orthorhombic W11Ru (Immm) by GGA-PBEsol => density of states within about 0.4 eV of the Fermi level 0.673 states/eV per atom